At the HSE06 hybrid DFT level, Si₂ZrTiO₈ (Cmm2) shows a calculated band gap of 3.61 eV. At the HSE06 hybrid DFT level, zinc-blende aluminum monophosphide shows a calculated smallest direct gap of 4.154 eV. Experiment gives AlP (F-43m) a smallest direct gap of 3.6 eV (298 K, at zone centre). At the GAM level, Ta₂V₃ (Fmmm) shows a volume of 15.6 Å³/atom. At the DFT-LDA level, TiSnTe (P4/nmm) shows a density of states within about 0.2 eV of the Fermi level of 0.396 states/eV per atom. According to r2SCAN meta-GGA, MoRhCu₂ (P4/mmm) (in the TiRhCu₂ lattice) has a density of states within about 0.2 eV of the Fermi level of 1.125 states/eV per atom, a mean Fermi velocity of 3.057 10⁵ m/s, a Drude plasma energy (mean over directions) of 5.588 eV, a Drude plasma energy (in the basal plane) of 6.135 eV, a Drude plasma energy (along c) of 4.291 eV and a resistivity times mean free path, ρλ (mean over directions) of 6.413 10⁻¹⁶ Ω m². According to DD-r2SCANH, Cd₂HgZn₂Se₅ (R3m) (in the Cd₂HgZn₂S₅ lattice) has a calculated band gap of 1.62 eV. According to DD-RSH-CAM, TlK₂InCl₄ (P2/m) has a calculated smallest direct gap of 5.317 eV. At the TPSSh level, Ca₂AuN (R3m) shows a calculated smallest direct gap of 1.171 eV. According to DFT-LDA, RbKI2O6 (Pm) has a formation energy of -0.99 eV/atom. At the r2SCAN meta-GGA level, TaW2B6 (R-3m) shows a density of 12.72 g/cm³, a mean distance to the nearest neighbour of 1.945 Å, a lattice constant a of 5.294 Å, a lattice constant c of 9.900 Å, a mean distance from Ta to its 12 nearest neighbours of 2.426 Å and a mean distance from W to its 12 nearest neighbours of 2.414 Å. At the BLYP level, Pb4GeSn3 (P-43m) shows a formation energy of 0.09 eV/atom. At the MACE-MPA-0 (machine-learned potential) level, CsRbK₂ZnAs₂ (R3m) shows a formation energy of -0.44 eV/atom. At the r2SCAN meta-GGA level, ordered Ge₀.₇₅Si₀.₂₅O₂ (P2/m) shows a calculated smallest direct gap of 3.072 eV. According to DFT (PBEsol), V2GaC (P63/mmc) (+1.5% biaxial strain in the (0001) plane) has a lowest optical phonon at the zone centre (negative if imaginary) of 99.65 cm⁻¹. According to HSE06 hybrid DFT, InGa₅AlP₇ (R3m) has a calculated smallest direct gap of 2.104 eV. At the HSE06 hybrid DFT level, ZrNi₂P₂ (I4/mmm) ((100) in-plane biaxial strain of -0.5%) shows a volume of 12.7 Å³/atom.